DFT results

1. CsNa₂As in Pmmn, #59, (102) face: r2SCAN+rVV10 surface energy 0.38 J/m²
2. AcSnGe in Cmcm, #63, (111) face, a different cut: r2SCAN surface energy 0.66 J/m²
3. Pt₂CuAl in P4/mmm, #123, (101) face: r2SCAN surface energy 1.96 J/m²
4. ErRh3Be2 in Imma, (211) surface: PBEsol surface energy 2.20 J/m²
5. AuHf₃N₂ in P6₃/mmc, #194, (101̄0) face: r2SCAN surface energy 1.73 J/m²
6. Ni₁₀Cu₈O in P3̄m1, #164, (0001) face: r2SCAN surface energy 0.75 J/m²
7. MnW₄(NO)(N₃)₂₃ in P1, #1, (001) face: r2SCAN+rVV10 (remark: perhaps lowered by a distortion) surface energy 0.22 J/m²
8. Zr2TaRe3 in R-3m, (0001) surface: r2SCAN surface energy 2.95 J/m²
9. RhAs₁₁S₁₂Br₁₂ in P1, #1, (001) face: r2SCAN+rVV10 surface energy 0.25 J/m²
10. LiTiSiO₄ in Pnma, #62, (010) face: r2SCAN (remark: may be polar) surface energy 1.20 J/m²
11. Sc₆PtCu₂₆Al₃ in P4̄m2, #115, (100) face: r2SCAN surface energy 1.70 J/m²
12. ScNi4Si in Cmmm, (001) surface, no spin: r2SCAN surface energy 2.22 J/m²
13. Zn₃IO₆ in R3, #146, (101̄1) face: r2SCAN surface energy 0.74 J/m²
14. Mg₂CuZn₃ in P6₃/mmc, #194, (112̄4) face: r2SCAN surface energy 1.19 J/m²
15. Zr₄In₂GaN₂ in P3m1, #156, (0001) face: r2SCAN surface energy 0.97 J/m²
16. Co2HfGa in Fm-3m, (331) surface: r2SCAN surface energy 2.41 J/m²